Task: estimate the GGA-PBEsol result for ZnAl (space group Cm, No. 8).
Answer: volume 15.3 Å³/atom

Q: What does HSE06 hybrid DFT give for Cd4TeO3 (space group P-43m)?
A: The calculated band gap is 0.00 eV.